HSE06 predicts that Sr3CaHg4O8 (Pm, No. 6) has a calculated Eg (direct) of 1.572 eV.
HSE06 gives Cs3KRb2O6 (Imm2, No. 44) a calculated Eg (direct) of 3.389 eV.
vdW-DF-cx gives Sn3SiS4Se4 (P2/m, No. 10) (-0.75% biaxial strain in the (100) plane) a calculated Eg (direct) of 1.045 eV.
rev-vdW-DF2 gives HfTiS4 (P-3m1, No. 164) (remark: doubtful: the gap is so narrow that the bands may be crossed or inverted) a calculated Eg (direct) of 0.301 eV.
sX-LDA gives Sc2In2P3F3 (C2, No. 5) a calculated Eg (direct) of 0.988 eV.
PBEsol predicts that chalcopyrite copper gallium telluride (I-42d, No. 122) (+1.5% uniaxial strain along [100]) has a calculated Eg (direct) of 0.316 eV. In experiments on unstrained CuGaTe2 (chalcopyrite, I-42d), the band gap is 1.23 eV.
evGW0@PBEsol predicts that B8P6SbAs (Amm2, No. 38) (-3.6% uniaxial strain along [001]) has a calculated Eg (direct) of 1.205 eV.
LDA gives CN (Pnnm) (at 4 GPa) a calculated Eg (direct) of 4.733 eV.